compound & symmetry & case & functional & remark & result \\
\hline
Ca5Zn2Sb & Fmmm & neutral Sb vacancy, 32-atom cell, from the pure elements & r2SCAN+SOC & doubtful: it includes the strain energy of another functional's geometry & defect formation enthalpy ΔH$_{f}$ 3.29 eV \\
Cs$_{2}$UO$_{4}$ (cesium uranate) & Cmmm & neutral uranium vacancy (V$_{\mathrm{U}}$), calculated in a cell of 28 atoms & r2SCAN+SOC & doubtful: the moment doesn't fit the electron count, so bands are partly filled on this k-mesh & net spin magnetisation per cell 5.249 Bohr magnetons; max. atomic spin moment m$_{s}$ 0.793 Bohr magnetons; maximum magnitude of the site-projected orbital moment 0.044 Bohr magnetons \\
Y$_{5}$Ir$_{2}$ intermetallic & P-1 & ruthenium substituting for iridium (Ru$_{\mathrm{Ir}}$), 1 out of 8 & r2SCAN & - & energy of substitution 1.24 eV \\
NaInGe & F-43m & Cd substituting for Na, 1 in 8 & r2SCAN & - & average DOS within approximately ±0.4 eV of the Fermi level 0.136 states/eV per atom \\
fluorite-type platinum dialuminide (311) surface & - & 14.2 Å thick & MACE-MPA-0 (machine-learned potential) & - & γ$_{surf}$ 1.50 J/m2 \\
tantalum telluride (Ta$_{2}$Te$_{3}$) & - & iodine substituting for tellurium (I$_{\mathrm{Te}}$) (site 1 of 3) in a sheet, 1 out of 18 & PBEsol & - & energy of substitution 0.32 eV \\
ScPd$_{7}$Ga$_{2}$ intermetallic & I4/mmm & (100) surface plane, 4.0 Å thick & vdW-DF & - & E$_{vac}$ − E$_{F}$ 4.37 eV \\
YIrSn intermetallic & Pnma & (001) surface plane, 11.9 Å thick & HSE12s & - & average DOS within approximately ±0.2 eV of the Fermi level 0.536 states/eV per atom \\